{"compound": "ordered Mg0.5Cd0.5O", "space_group": "I-42d", "method": "PET-OMAD-S (machine-learned potential)", "min. optical phonon freq. at Γ (imag. as negative) [1/cm]": 94.63, "κ_l,avg (300 K) [W/m-K]": 13.64, "lattice contribution to the thermal conductivity normal to the c axis at 300 K [W/m-K]": 13.81, "c-axis κ_lat at 300 K [W/m-K]": 13.30, "direction-averaged lattice contribution to the thermal conductivity at 300 K with every element isotopically pure [W/m-K]": 14.23}
{"compound": "IrRh2", "space_group": "I4/mmm", "method": "r2SCAN meta-GGA", "DOS within ~0.2 eV of E_F [states/eV per atom]": 1.091, "average Fermi velocity [10⁵ m/s]": 5.677, "direction-averaged Drude plasma frequency [eV]": 9.393, "basal-plane Drude plasma energy ħω_p [eV]": 9.668, "intraband plasma frequency ω_p (E ∥ c) [eV]": 8.815, "mean ρ_0 × λ over crystal directions [10⁻¹⁶ Ω m²]": 3.933}
{"compound": "ErSeF", "space_group": "P4/nmm", "method": "HSE06 hybrid DFT", "net spin moment [Bohr magnetons per atom]": 1.0}
{"compound": "RbNaLi2Se2", "space_group": "P4mm", "system": "fixed RbNaLi2S2 cell", "method": "DD-PBE0", "calculated lowest direct band-gap energy E_dir [eV]": 3.697}
{"compound": "ScRhCuZn", "space_group": "F-43m", "method": "r2SCAN meta-GGA", "formation energy [eV atom⁻¹]": -0.5}
{"compound": "MgMnCo2", "space_group": "P4/mmm", "system": "-1.5% biaxial strain parallel to (001)", "method": "TM", "DOS within ~0.2 eV of E_F [states/eV per atom]": 0.729, "average Fermi velocity [10⁵ m/s]": 2.402, "spin polarization near E_F [%]": 47.66, "maximum local spin moment [μB]": 2.082, "E(ε) − E(0) [meV per atom]": 3.039, "direction-averaged in-plane stress σ_ip (positive for tension) [GPa]": -3.393}
{"compound": "KSr2Nb3O10", "space_group": "P4/mmm", "method": "r²SCAN+D3(BJ)-ATM", "formation energy [eV atom⁻¹]": -3.1}
{"compound": "ordered VW0.5Mo0.5", "space_group": "Fm-3m", "system": "3 GPa", "method": "PET-MAD-S 1.6 (machine-learned potential)", "min. optical phonon freq. at Γ (imag. as negative) [1/cm]": 181.3}